Simulation summary

Calculations on TiCaGeO5 (space group C2/c, #15) with DFT (r2SCAN) yield a magnetic moment per atom of 0.00 μB per atom.

With DFT (r2SCAN), we obtain for MoIrO6 (space group P2_1/c, #14) a magnetic moment per atom of 0.00 μB per atom.

With DFT (r2SCAN), we obtain for Al2Sr3P4 (space group C2/c, #15) a magnetic moment per atom of 0.00 μB per atom.

With DFT (r2SCAN), we obtain for NbRuO4 (space group C2/m, #12) (remark: the magnetic order is undecided) a magnetic moment per atom of 0.17 μB per atom.